Computed values

* SiO2 (amorphous, 4.1 surface OH per nm²), surface O atom (bonded to Si, and to V of the adsorbate; accepting an H bond from O; 0.6 Å below the adsorbate-free surface's top heavy atom; one of 2 alike) beside the adsorbed product of the step O-H* + O-VOCl2* → (O)2VOCl* + HCl (earlier: VOCl3 binds at O-H and loses Cl as HCl), adsorbate coverage of 0.69 per nm²: r2SCAN on r2SCAN+rVV10 geometries (remark: one small patch, and a learned potential made the glass; the surface is metastable, as it has a lower form; the product may have lower forms) ground-state q_Bader(O) -1.31 e, net Bader charge of the core-ionized oxygen atom, core-hole charge included -0.80 e